## Cu2CdSiS2Se2 (C2), Ga substituting for Cd, 1 in 4
PET-OMat-S+D3(BJ) (machine-learned potential) results
substitution energy: 0.77 eV

## Mg1 Mn1 Sc2(110) surface (P4/mmm), 4.5 Å film
HSE06 results
calculated band gap: 0.00 eV

## In1 Na5 O4(100) surface (Pmmn), 11.0 Å film
PBEsol results
surface energy: 0.84 J/m2

## O7 P2 Sr2 (C2/m)
r2SCAN+D3(BJ)-ATM results
energy of formation: -2.99 eV/atom

## C2 Mo3 N2 Ti5 (C2), neutral molybdenum-site vacancy (next to 1 C and 2 N), 36-atom cell
HSEsol results
density of states within about 0.4 eV of the Fermi level: 0.416 states/eV per atom

## Fe4CoNi3Pt4 (Imm2)
EAM (force field) results
volume: 11.8 Å³/atom

## Cd4ZnSe3S2 (C2)
HSE06 results
volume: 26.3 Å³/atom

## Ti2Co3Al (Cmmm), (100) surface, 8.2 Å film
r2SCAN results
remark: doubtful
net moment: 0.23 μB/atom

## Al1 Ga1 Ru1 (Fdd2)
HSE06 results
remark: doubtful: two programs disagree under PBEsol
energy of mixing from RuAl2 and RuGa2 in the Fddd structure: -17.26 meV/atom

## Ag6 Au1 Zn2(001) surface (C2/m), 9.5 Å film
r2SCAN results
surface energy: 1.01 J/m2

## C4 Hf2 Ta1 V1 (R-3m), zirconium substituting for hafnium, 1 in 8
PBEsol results
density of states within about 0.4 eV of the Fermi level: 0.331 states/eV per atom

## CaAg2SiSe4 (I222)
r2SCAN+D3(BJ) results
volume: 23.7 Å³/atom

## Pd4Au3Al (I4/mmm), neutral Au vacancy (next to 4 Al and 8 Pd), 32-atom cell
vdW-DF3-opt2 results
density of states within about 0.4 eV of the Fermi level: 0.401 states/eV per atom

## MgCd3Zn2S6 (P31m)
PBEsol results
remark: without LO-TO splitting
top optical phonon: 327 cm-1

## C2 Se1 Sn1 Zr4(11-20) surface (P-6m2), 6.8 Å film
HSE03 results
calculated band gap: 0.00 eV

## Zr3Hf2TiPd6 (Cmmm)
PBEsol results
energy of formation: -0.61 eV/atom